Computed values

An ordered monolayer of the sulfonic acid C8H18O3S (R-SO3H → RSO3* + ½ H2, R = octyl) on (110) face of bare molybdenum (4.77 molecules/nm², 1 per cell) was studied in rev-vdW-DF2 (remark: not checked against measurements), where its reaction energy per molecule (from the uncoated surface and the gas, negative if favourable) equals -3.12 eV, its reaction energy per area (from the uncoated surface and the gas, negative if favourable) equals -14.9 eV/nm² and its work function of the uncoated surface equals 4.83 eV. Within r²SCAN+rVV10, a full inhibitor layer of 1-hexyne (bound by BuCCH → C6H9* + ½ H2) on bare ruthenium(0001) (1.57 nm² supercell, coverage of 6.3 molecules/nm²) is found to have a mean length of the C-Ru bonds to the surface of 2.12 Å, a mean Bader charge of a molecule's largest adsorbed fragment of -0.64 e and a change in the cell's dipole moment from the uninhibited surface (positive if its positive end points outward) of 1.56 e Å.